formula, symmetry, functional, result
Al₂GaAuLa, Imm2, r2SCAN meta-GGA, mean Bader basin volume (La) 22.8 Å³; mean Bader basin volume (Au) 31.6 Å³; mean Bader basin volume (Ga) 20.4 Å³; mean Bader basin volume (Al) 14.4 Å³
GaFe₂, P6̄2m, r2SCAN meta-GGA, mean Bader basin volume (Fe) 12.2 Å³; mean Bader basin volume (Ga) 13.4 Å³
HfGe₂, Fddd, r2SCAN meta-GGA, mean Bader basin volume (Hf) 14.4 Å³; mean Bader basin volume (Ge) 19.2 Å³
Al₃ZnY₂, Fmmm, r2SCAN meta-GGA, mean Bader basin volume (Y) 16.8 Å³; mean Bader basin volume (Zn) 24.7 Å³; mean Bader basin volume (Al) 22.3 Å³